Simulation summary

At the DFT (r2SCAN) level, YO (Fddd) shows an elastic constant (C11) of 183 GPa, an elastic constant (C12) of 67.4 GPa, an elastic constant (C13) of 91.4 GPa, an elastic constant (C22) of 89.1 GPa, an elastic constant (C23) of 31.6 GPa and an elastic constant (C33) of 134 GPa.
At the r2SCAN+rVV10 level, SrSnS$_2$ (Pmn2$_1$) shows an elastic constant (C44) of 16.5 GPa, an elastic constant (C55) of 49.5 GPa and an elastic constant (C66) of 16.5 GPa.